DFT results

monoclinic Be2 F5 Rb1 (space group C2, #5), neutral beryllium monovacancy, relative to the pure elements, supercell of 32 atoms / HSE06 / formation energy E<sub>f</sub> 12.0 eV
tetragonal Ag1 Au3 La2 Si4 (space group P-4m2, #115), neutral silver antisite on the gold site (5-fold site), relative to the pure elements, supercell of 30 atoms / r2SCAN+rVV10 / formation energy E<sub>f</sub> 1.0 eV
hexagonal Al3 Pd2 Rh1 Zr3(10-10) surface (space group P-62m, #189), slab thickness = 18.5 Å / r²SCAN / mean nearest-neighbour (NN) spacing 2.640 Å / z<sub>max</sub> − z<sub>min</sub> of the slab's atomic positions 16.79 Å / min. internuclear distance 2.525 Å
Ta2CrFe (space group Fm-3m), neutral Ta vacancy, 32-atom cell / PBEsol (remark: doubtful) / M<sub>tot</sub> per cell 0.718 Bohr magnetons
Ca1 I3 Tl1, two-dimensional structure / HSE06 / CBM depth below vacuum 2.4 eV
Sc8As3PSe4 (space group R-3m), B substituting for Se (site 1 of 2), 1 in 8 / HSE06 / density of states N(E) averaged over approximately E<sub>F</sub> ± 0.4 eV 0.245 states/eV per atom
Mg2 Si1 Zn1, (010)-oriented slab, film thickness ~8 Å, plane indexed on the ordered lattice, Cd replacing the outermost Mg atoms / r²SCAN / electron work function 4.5 eV
tetragonal ordered Hg<sub>0.2</sub>Zn<sub>0.8</sub>Te(100) surface (space group I-4m2, #119), slab thickness = 4.4 Å / WC / E<sub>vac</sub> − E<sub>VBM</sub> 5.2 eV
tetragonal Bi1 In1 (space group P4/nmm, #129), substitutional magnesium impurity at the indium site, 1/16 substitution / PBEsol (remark: doubtful) / density of states N(E) averaged over approximately E<sub>F</sub> ± 0.4 eV 0.364 states/eV per atom
tetragonal Sc1 Te1 Y1(100) surface (space group P4/nmm, #129), slab thickness = 12.6 Å / HSE06 / density of states N(E) averaged over approximately E<sub>F</sub> ± 0.2 eV 0.595 states/eV per atom
rhombohedral Ga1 In8 Mg6 (space group R-3, #148) / r²SCAN / density of states N(E) averaged over approximately E<sub>F</sub> ± 0.4 eV 0.383 states/eV per atom
Zr2Ti3NbN6 (space group Pmm2), neutral Ti vacancy (site 1 of 3), 48-atom cell / PBEsol / density of states N(E) averaged over approximately E<sub>F</sub> ± 0.4 eV 0.388 states/eV per atom
orthorhombic Nb2 Si6 Ti1 (space group C222, #21) / SG4 / volume 14 Å^3/atom
La2Pd6B (space group R-3m) / HSEsol / density of states N(E) averaged over approximately E<sub>F</sub> ± 0.2 eV 0.215 states/eV per atom
SnGeSi14 (space group Cm), neutral Cu interstitial, 48-atom cell / HSE06 / theoretical energy separation between the highest filled and lowest empty states 0.000 eV
hexagonal N6 Nb1 Ta2 V3 (space group P-6, #174), neutral nitrogen monovacancy, relative to the pure elements, supercell of 36 atoms / TM (remark: doubtful: it includes the strain energy of another functional's geometry) / formation energy E<sub>f</sub> 3.4 eV